DFT results

vdW-DF3-opt2 run on perovskite potassium zinc trifluoride (space group No. 221) finished: ΔH_f = -2.7 eV/atom
HSEsol run on NaLuS2 (space group R-3m) finished: ΔH_f = -2.0 eV/atom
BEEF-vdW run on C14 ScMn2 finished: ΔH_f = -0.2 eV/atom
LDA run on GaV4S8 (space group No. 216) finished: ΔH_f = -1.0 eV/atom
rVV10 run on Pb5Ge3O11 (PGO) (space group No. 143) finished: ΔH_f = -1.5 eV/atom
RPBE run on Pb7O4(BO3)Br3 (space group No. 15) (remark: it relaxed far from the starting structure) finished: ΔH_f = -1.2 eV/atom
BEEF-vdW, with its ensemble's spread run on Li2SiO3 (dilithium metasilicate) (space group No. 36) finished: ΔH_f = -2.6 eV/atom [lab value: formation enthalpy = -1648.1 kJ/mol (298 K)]
r²SCAN0 run on K3SmGa3B12S12I (space group P6322) finished: ΔH_f = -1.0 eV/atom